Calculated properties

gas-phase reaction SnMe3(NEt2) → SnMe3 + NEt2 by r2SCAN-D4//PBE0-D3(BJ) (remark: not checked against measurements) → reaction enthalpy for bond cleavage at 298 K 233.3 kJ mol⁻¹
gas-phase reaction TaCl4(Me-amd) → TaCl3(Me-amd) + Cl, Me-amd: N,N'-dimethylacetamidinato by PBE0-D3(BJ) → reaction enthalpy for bond cleavage at 298 K 376.1 kJ mol⁻¹, reaction entropy at 298 K and 1 bar 138 J/(mol K)
gas-phase reaction W(OH)5 → W(OH)4 + OH by r2SCAN-D4//PBE0-D3(BJ) (remark: not checked against measurements) → reaction enthalpy for bond cleavage at 298 K 405.4 kJ mol⁻¹
gas-phase reaction P(SiH3)Cl2 → PCl2 + SiH3 by ωB97M-V//PBE0-D3(BJ) → reaction enthalpy for bond cleavage at 298 K 257.8 kJ mol⁻¹, reaction Gibbs free energy at 298 K and 1 bar 211 kJ mol⁻¹, reaction Gibbs free energy at 500 K and 1 bar 178 kJ mol⁻¹, reaction Gibbs free energy at 700 K and 1 bar 147 kJ mol⁻¹
gas-phase reaction SnCl2 → SnCl + Cl by ωB97M(2)//PBE0-D3(BJ) (remark: spin-orbit coupling is treated only roughly) → reaction enthalpy for bond cleavage at 298 K 379.2 kJ mol⁻¹
gas-phase reaction AsMe2(hmds) → AsMe2 + hmds, hmds: bis(trimethylsilyl)amido by r2SCAN-D4//PBE0-D3(BJ) (remark: not checked against measurements) → reaction enthalpy for bond cleavage at 298 K 264.0 kJ mol⁻¹
gas-phase reaction ZrCp2(NEtMe)2 → ZrCp2(NEtMe) + NEtMe by ωB97M(2)//PBE0-D3(BJ) (remark: not checked against measurements) → reaction enthalpy for bond cleavage at 298 K 297.8 kJ mol⁻¹
gas-phase reaction Sn(NiPr2)4 → Sn(NiPr2)3 + NiPr2 by ωB97M(2)//PBE0-D3(BJ) (remark: not checked against measurements) → reaction enthalpy for bond cleavage at 298 K 206.0 kJ mol⁻¹
gas-phase reaction InCl(NMe2)2 → InCl(NMe2) + NMe2 by ωB97M-V//PBE0-D3(BJ) (remark: not checked against measurements; a structure keeps a stray imaginary mode) → reaction enthalpy for bond cleavage at 298 K 220.4 kJ mol⁻¹, reaction Gibbs free energy at 298 K and 1 bar 157 kJ mol⁻¹, reaction Gibbs free energy at 500 K and 1 bar 113 kJ mol⁻¹, reaction Gibbs free energy at 700 K and 1 bar 70 kJ mol⁻¹
gas-phase reaction Sc(nPr)Cl2 → ScCl2 + nPr by CCSD(T)//PBE0-D3(BJ) (remark: not checked against measurements) → reaction enthalpy for bond cleavage at 298 K 300.0 kJ mol⁻¹
gas-phase reaction Ti(NMe2)3(OiPr) → Ti(NMe2)3 + OiPr by CCSD(T)//PBE0-D3(BJ) (remark: not checked against measurements) → reaction enthalpy for bond cleavage at 298 K 468.2 kJ mol⁻¹
the gas-phase reaction RhCp(CO)2 → Rh(CO)2 + Cp by ωB97M-V//PBE0-D3(BJ) (remark: not checked against measurements; unsure, as CCSD(T) disagrees) → reaction enthalpy for bond cleavage at 298 K 368.8 kJ mol⁻¹, reaction Gibbs free energy at 298 K and 1 bar 308 kJ mol⁻¹, reaction Gibbs free energy at 500 K and 1 bar 265 kJ mol⁻¹, reaction Gibbs free energy at 700 K and 1 bar 224 kJ mol⁻¹
gas-phase reaction SnF4(NMe3) → SnF4 + NMe3 by r2SCAN-D4//PBE0-D3(BJ) (remark: not checked against measurements) → reaction enthalpy for bond cleavage at 298 K 143.9 kJ mol⁻¹
gas-phase reaction W(CO)5(SMe2) → W(CO)5 + Me2S by r2SCAN-D4//PBE0-D3(BJ) (remark: this method missed its lab check) → reaction enthalpy for bond cleavage at 298 K 154.8 kJ mol⁻¹
the gas-phase reaction Hf(MeCp)I3 → Hf(MeCp)I2 + I by ωB97M-V//PBE0-D3(BJ) (remark: not checked against measurements) → reaction enthalpy for bond cleavage at 298 K 325.7 kJ mol⁻¹, reaction Gibbs free energy at 298 K and 1 bar 281 kJ mol⁻¹, reaction Gibbs free energy at 500 K and 1 bar 250 kJ mol⁻¹, reaction Gibbs free energy at 700 K and 1 bar 219 kJ mol⁻¹
gas-phase reaction WF6(NCMe) → WF6 + MeCN, NCMe: acetonitrile by PBE0-D3(BJ) (remark: this method missed its lab check; a ligand is only loosely held) → reaction enthalpy for bond cleavage at 298 K 4.7 kJ mol⁻¹, reaction entropy at 298 K and 1 bar 96 J/(mol K)
gas-phase reaction ZnHCl → ZnCl + H by r2SCAN-D4//PBE0-D3(BJ) → reaction enthalpy for bond cleavage at 298 K 329.0 kJ mol⁻¹
the gas-phase reaction P(iPr)Cl2 → PCl2 + iPr by ωB97M-V//PBE0-D3(BJ) → reaction enthalpy for bond cleavage at 298 K 280.5 kJ mol⁻¹, reaction Gibbs free energy at 298 K and 1 bar 223 kJ mol⁻¹, reaction Gibbs free energy at 500 K and 1 bar 184 kJ mol⁻¹, reaction Gibbs free energy at 700 K and 1 bar 146 kJ mol⁻¹
gas-phase reaction NbF4(hmds) → NbF4 + hmds, hmds: bis(trimethylsilyl)amido by CCSD(T)//PBE0-D3(BJ) (remark: not checked against measurements) → reaction enthalpy for bond cleavage at 298 K 393.4 kJ mol⁻¹
gas-phase reaction Mo(CF3)Cl5 → MoCl5 + CF3 by r2SCAN-D4//PBE0-D3(BJ) → reaction enthalpy for bond cleavage at 298 K 49.9 kJ mol⁻¹
the gas-phase reaction ScCl2I → ScCl2 + I by PBE0-D3(BJ) (remark: not checked against measurements) → reaction enthalpy for bond cleavage at 298 K 347.1 kJ mol⁻¹, reaction entropy at 298 K and 1 bar 125 J/(mol K)
the gas-phase reaction InH2(vinyl) → InH2 + vinyl by r2SCAN-D4//PBE0-D3(BJ) (remark: not checked against measurements) → reaction enthalpy for bond cleavage at 298 K 275.9 kJ mol⁻¹
the gas-phase reaction BMe2(O2CH) → BMe2 + O2CH by PBE0-D3(BJ) (remark: not checked against measurements) → reaction enthalpy for bond cleavage at 298 K 527.3 kJ mol⁻¹, reaction entropy at 298 K and 1 bar 208 J/(mol K)
gas-phase reaction MoO2I2 → MoO2I + I by ωB97M(2)//PBE0-D3(BJ) → reaction enthalpy for bond cleavage at 298 K 288.6 kJ mol⁻¹
the gas-phase reaction Bi(NHtBu)3 → Bi(NHtBu)2 + NHtBu by ωB97M(2)//PBE0-D3(BJ) (remark: not checked against measurements) → reaction enthalpy for bond cleavage at 298 K 229.9 kJ mol⁻¹
the gas-phase reaction ZnCl(OiPr) → Zn(OiPr) + Cl by ωB97M-V//PBE0-D3(BJ) → reaction enthalpy for bond cleavage at 298 K 440.5 kJ mol⁻¹, reaction Gibbs free energy at 298 K and 1 bar 401 kJ mol⁻¹, reaction Gibbs free energy at 500 K and 1 bar 373 kJ mol⁻¹, reaction Gibbs free energy at 700 K and 1 bar 345 kJ mol⁻¹
gas-phase reaction BMe2(NHEt) → BMe2 + NHEt by ωB97M-V//PBE0-D3(BJ) (remark: not checked against measurements) → reaction enthalpy for bond cleavage at 298 K 548.5 kJ mol⁻¹, reaction Gibbs free energy at 298 K and 1 bar 493 kJ mol⁻¹, reaction Gibbs free energy at 500 K and 1 bar 453 kJ mol⁻¹, reaction Gibbs free energy at 700 K and 1 bar 414 kJ mol⁻¹
gas-phase reaction Mo(MeCp)(CO)2(NO) → Mo(MeCp)(CO)2 + NO by ωB97M(2)//PBE0-D3(BJ) (remark: not checked against measurements; a ground state's spin is unsure) → reaction enthalpy for bond cleavage at 298 K 359.9 kJ mol⁻¹
gas-phase reaction Zr(NMe2)3(OCH2CF3) → Zr(NMe2)3 + OCH2CF3 by r2SCAN-D4//PBE0-D3(BJ) (remark: not checked against measurements) → reaction enthalpy for bond cleavage at 298 K 476.6 kJ mol⁻¹
gas-phase reaction Sr(acac)2 → Sr(acac) + acac, acac: acetylacetonato by PBE0-D3(BJ) (remark: not checked against measurements) → reaction enthalpy for bond cleavage at 298 K 477.9 kJ mol⁻¹, reaction entropy at 298 K and 1 bar 199 J/(mol K)
the gas-phase reaction HfCl3(O2CH) → HfCl3 + O2CH by ωB97M(2)//PBE0-D3(BJ) (remark: not checked against measurements) → reaction enthalpy for bond cleavage at 298 K 543.3 kJ mol⁻¹
the gas-phase reaction Ru(CO)4(py) → Ru(CO)4 + pyridine, py: pyridine by ωB97M(2)//PBE0-D3(BJ) (remark: this method missed its lab check) → reaction enthalpy for bond cleavage at 298 K 114.2 kJ mol⁻¹